According to HSE06 on r²SCAN geometries, an O atom (neighbours In at 2.12 Å (which has 6 O), In at 2.14 Å (6 O), In at 2.18 Å (5 O), In at 2.28 Å (4 O); 3.66 Å from the defect) at an O vacancy (charge 0; the missing O was bonded to 3 In; nearest metals In at 1.7 Å, In at 2.0 Å, In at 2.6 Å, Zn at 3.3 Å and In at 3.6 Å) in amorphous In-Ga-Zn oxide (In:Ga:Zn = 3:1:1) (remark: such values missed their lab check; a learned potential made the glass) has a NQCC C_Q for ¹⁷O of -1.19 MHz and an EFG asymmetry parameter η of 0.53. According to HSE06 on r²SCAN geometries, an O atom (bonded to 3 In and 1 Zn; 3.30 Å from the defect) at an O vacancy holding two H (charge +2; as one H on metal and a hydroxyl; the missing O was bonded to 4 In; nearest metals In at 2.1 Å, In at 2.2 Å, In at 2.7 Å, In at 3.1 Å and In at 3.5 Å) in amorphous In-Zn oxide (In:Zn = 2:1) (remark: such values missed their lab check; a learned potential made the glass) has a NQCC C_Q for ¹⁷O of -1.56 MHz. According to LAK on r²SCAN geometries, an O atom (bonded to 3 In and 1 Zn at 1.96 to 2.27 Å) in a-InGaZnO (In:Ga:Zn = 2:1:1) (undefected host, quenched structure no. 7) (remark: such values missed their lab check; a learned potential made the glass) has a NQCC C_Q for ¹⁷O of 2.01 MHz. At the r2SCAN level, an O atom (bonded to 1 In, 1 Ga and 1 Zn; to 2 In, 1 Ga and 1 Zn without the defect; 2.91 Å from the defect) at interstitial H (charge -1; as H on metal; nearest metals Ga at 1.6 Å, Ga at 2.5 Å, In at 2.7 Å, Ga at 3.2 Å and Ga at 3.8 Å) in amorphous InGaZnO4 of low density (5.24 g/cm³) (remark: such values missed their lab check; a learned potential made the glass; usually not the lowest form at this charge) shows a NQCC C_Q for ¹⁷O of -3.21 MHz and an EFG asymmetry parameter η of 0.58.